Formula, Space group, System, Functional, Remark, Result
Co6TiTa, Pmm2, -, r2SCAN, doubtful, lattice constant a 4.172 Å; lattice constant b 4.939 Å; lattice constant c 4.685 Å; density 10.02 g/cm³; mean distance to the nearest neighbour 2.424 Å; mean distance from Co to its 12 nearest neighbours 2.576 Å
post-perovskite MgSiO3(110) surface, -, film 10.3 angstroms in thickness, SevenNet-0 (machine-learned potential), -, surface energy 1.2 J/m²